## Sn2Si6C7Ge in Cm, N substituting for C (site 2 of 7), 1 in 14
HSE06 results
remark: doubtful: the cell isn't fully relaxed
density of states N(E) averaged over approximately EF ± 0.4 eV: 0.093 states/eV per atom

## RuV2Ti in F-43m, neutral titanium vacancy, 32-atom host supercell
HSEsol results
density of states N(E) averaged over approximately EF ± 0.4 eV: 0.897 states/eV per atom

## Ni4PdTi in F-43m, neutral palladium vacancy, 24-atom host supercell
OFR2 results
density of states N(E) averaged over approximately EF ± 0.4 eV: 1.047 states/eV per atom

## Ga6CuSr in P4/mmm
AM05 results
density of states N(E) averaged over approximately EF ± 0.4 eV: 0.238 states/eV per atom

## BiIn2S in Fddd
HISS results
density of states N(E) averaged over approximately EF ± 0.4 eV: 0.248 states/eV per atom

## Cr2Ta in Fd-3m, iron dopant on a tantalum site, site fraction 1/8
r²SCAN results
density of states N(E) averaged over approximately EF ± 0.4 eV: 0.808 states/eV per atom
DOS spin polarization near EF: 0.05 %
total spin magnetic moment of the cell: 5.291 Bohr magnetons
highest spin magnetic moment among all atomic sites: 3.217 Bohr magnetons

## InNb in I4/mmm, thallium dopant on an indium site, site fraction 1/12
r²SCAN results
remark: doubtful: the cells may differ in a second way, such as a distortion that only some of them made, so their differences needn't come from the stated change
density of states N(E) averaged over approximately EF ± 0.4 eV: 0.579 states/eV per atom

## ZnAg4 in C2/m, platinum dopant on a silver site, site fraction 1/24
WC results
density of states N(E) averaged over approximately EF ± 0.4 eV: 0.272 states/eV per atom

## VTl2Cl6 in Fm-3m
GGA-PBEsol results
density of states N(E) averaged over approximately EF ± 0.4 eV: 0.423 states/eV per atom
DOS spin polarization near EF: 99.10 %
highest spin magnetic moment among all atomic sites: 1.012 Bohr magnetons

## AlNi12Si3 in P4/mmm, platinum dopant on a nickel site (site 3 of 5), doped with 8.33% platinum
HSE06 results
density of states N(E) averaged over approximately EF ± 0.4 eV: 0.505 states/eV per atom

## L12 Cu3Pt, palladium dopant on a platinum site, site fraction 1/8
HSE06 results
density of states N(E) averaged over approximately EF ± 0.4 eV: 0.274 states/eV per atom

## LaRhBN in P4/nmm, Y substituting for La, 1 in 8
GGA-PBEsol results
density of states N(E) averaged over approximately EF ± 0.4 eV: 0.217 states/eV per atom